{"formula": "orthorhombic TaWMoSi6", "sg": "Fmm2", "xc": "r²SCAN", "remark": "doubtful: the average over energy may be far from the value at the Fermi level itself, and can even change the other way", "near-Fermi-level density of states (DOS, window half-width ≈ 0.4 eV) [states/eV per atom]": 0.242}
{"formula": "W2MoS6", "sg": "Cm", "case": "sheet, 1 layer", "xc": "PBE+D3(BJ)", "cleavage energy Ecl [J/m2]": 0.5}
{"formula": "Si3Ge", "sg": "P-4m2", "xc": "GFN1-xTB (tight binding)", "K0 [GPa]": 81}
{"formula": "tetragonal Ni2B", "sg": "I4/mcm", "case": "(100) surface, thickness t = 9.8 Å", "xc": "PBEsol", "WF [eV]": 4.5}
{"formula": "Sb4Se3Te2S", "sg": "Cm", "xc": "PET-MAD-S 1.6+D3(BJ) (machine-learned potential)", "cell volume per atom [Å³ per atom]": 29}
{"formula": "monoclinic K2Y2SO3", "sg": "Pm", "xc": "MACE-MPA-0 (machine-learned potential)", "formation energy per atom [eV atom⁻¹]": -2.6}
{"formula": "TiMoCo", "sg": "Ima2", "case": "(010) surface, 11.7 Å film", "xc": "PBEsol", "surface energy γ [J/m2]": 2.9}
{"formula": "orthorhombic TiCoSi", "sg": "Pnma", "case": "(001) surface, thickness t = 10.2 Å", "xc": "r²SCAN", "WF [eV]": 3.7}
{"formula": "anti-K2NiF4-type Sr4Sb2O", "case": "Bi substitutional on Sr (14-fold site), dopant: Bi, 5%", "xc": "HSE06", "computed max. energy gap near EF [eV]": 0.933}
{"formula": "Al2SbAs", "sg": "P-4m2", "case": "neutral As vacancy, 32-atom cell", "xc": "LAK", "computed max. energy gap near EF [eV]": 0.390, "computed occupied-unoccupied gap [eV]": 0.000}
{"formula": "monoclinic Ge2N2O", "sg": "Cm", "case": "F substitutional on O, 1 out of 6", "xc": "PBE", "computed max. energy gap near EF [eV]": 2.320, "computed occupied-unoccupied gap [eV]": 0.000}
{"formula": "Cs2LiInCl4", "sg": "P4mm", "case": "Se substituting for Cl (next to 1 Li), 1 in 16", "xc": "PET-OMat-S (machine-learned potential)", "ΔE_sub [eV]": 3.3}